Task: estimate the r2SCAN result for Sc2Zr3Si4 [P21/c, no. 14].
Answer: absorptive part of the interband relative permittivity at 3 eV 13 and absorptive part of the interband relative permittivity at 5 eV 11

Q: What does r2SCAN give for Pd5Cu4Ga [P4/mmm, no. 123]?
A: The electric field gradient (EFG) V_zz at gallium nuclei is -0.75 ×10²¹ V/m², the η of the EFG at Ga is 0.00, the absolute value of eQV_zz/h at the gallium nucleus is 3.08 MHz and the highest nuclear quadrupole resonance frequency of gallium is 1.54 MHz.

Task: estimate the r2SCAN result for Sc4C2S [Cmcm] (remark: metallic, and in good metals electrons carry most of the heat).
Answer: B/G ratio 1.48, compressional wave velocity 7.95 km s⁻¹, shear sound velocity 4.74 km s⁻¹, v_m 5.25 km s⁻¹, Debye characteristic temperature 626 K and minimum lattice thermal conductivity 1.6 W m-1 K-1

Q: What does r2SCAN+U give for Li2CdNpF8 [I-4, no. 82]?
A: The magnetic moment per atom is 0.25 μB per atom.

Task: estimate the r2SCAN result for Tl2AgPdF6 [I4/m, no. 87].
Answer: Drude plasma energy ħΩ_p 1.69 eV, rms band velocity at the Fermi level 3.54 ×10⁵ m/s, resistivity–mean free path product (ρλ) 66.1 ×10⁻¹⁶ Ω m², minimum plasma energy ħω_p 1.65 eV, ω_p,max 1.71 eV and product of bulk resistivity and mean free path (ρ_0λ) along the optimal axis 65.0 ×10⁻¹⁶ Ω m²

Task: estimate the r2SCAN shifted to the HSE06 gap result for KTl3(SeO3)2 [C2/m].
Answer: principal refractive index at 589 nm (axis inclined 5° to c) 2.06, index of refraction at 589 nm approximately perpendicular to the bc-plane 2.14 and refractive index along the b axis at 589 nm 2.17

Task: estimate the r2SCAN result for Fe2CoPt4Cu [P4mm, no. 99].
Answer: mean atomic volume 13.7 Å^3/atom

Q: What does r2SCAN+rVV10 give for Na2SrZrCl8 [P2/m, no. 10]?
A: The hull distance is 62 meV per atom, the atomization energy per atom is 4.03 eV atom⁻¹ and the volumetric mass density is 2.57 g/cm^3.

Task: estimate the r2SCAN result for Ru2VIn [P4/mmm].
Answer: Fermi-level DOS projected onto Ru 4d orbitals (per eV per Ru atom) 0.30, Fermi-level DOS projected onto V 3d orbitals (per eV per V atom) 1.06, Fermi-level DOS projected onto In 5s orbitals (per eV per In atom) 0.021 and Fermi-level DOS projected onto In 5p orbitals (per eV per In atom) 0.095

Task: estimate the r2SCAN+rVV10 result for Pd2HfTe3 [P21/m].
Answer: Fermi-level DOS projected onto Pd 4d orbitals (per eV per Pd atom) 0.58, Fermi-level DOS projected onto Hf 5d orbitals (per eV per Hf atom) 0.48, Fermi-level DOS projected onto Te 5s orbitals (per eV per Te atom) 0.012 and Fermi-level DOS projected onto Te 5p orbitals (per eV per Te atom) 0.65

Q: What does r2SCAN+rVV10 shifted to the HSE06 gap give for NaSmSe2 [R-3m, no. 166] (remark: 4f levels left out)?
A: The calculated absorption onset energy minus bandgap is 0.90 eV, the absorption threshold for vertical transitions at α = 10 μm⁻¹ is 3.48 eV, the coefficient of direct absorption for 589 nm light is 0.00 per μm and the ideal solar cell efficiency η (thickness L = 0.5 μm, direct absorption) is 1.0 %.

Q: What does r2SCAN+rVV10 give for C13H15ClMoO3 [P-1]?
A: The d_NN(H–C) is 1.09 Å, the d_NN(C–O) is 1.15 Å, the smallest carbon–carbon separation d_min is 1.42 Å, the d_NN(Mo–C) is 1.97 Å and the d_NN(Mo–Cl) is 2.52 Å.

Q: What does r2SCAN+rVV10 shifted to the HSE06 gap give for K8As2Se [Immm, no. 71]?
A: The long-wavelength refractive index is 2.31, the electronic contribution to the dielectric constant is 5.35, the 589 nm refractive index is 2.61, the birefringence Δn at long wavelengths is 0.046, the birefringence value (Δn) at λ = 589 nm is 0.332 and the absorption threshold for vertical transitions at α = 1 μm⁻¹ is 1.28 eV.

Task: estimate the r2SCAN result for Yb2Pd2In [P4/mbm].
Answer: interband ε_2 averaged over 800–2500 nm 55

Q: What does r2SCAN+rVV10 shifted to the HSE06 gap give for C16H14N2O4 [P-1, no. 2]?
A: The long-wavelength refractive index is 1.85, the electronic contribution to the dielectric constant is 3.44, the 589 nm refractive index is 1.94, the birefringence Δn at long wavelengths is 0.638, the birefringence value (Δn) at λ = 589 nm is 0.780 and the Abbe number is 12.

Task: estimate the r2SCAN+rVV10 result for YScTe2 [P-3m1, no. 164].
Answer: elastic shear modulus 36.0 GPa, Young's modulus 91.7 GPa, lateral contraction ratio ν 0.27, volumetric mass density 5.91 g/cm^3, K 65.6 GPa and universal anisotropy index A^U 1.6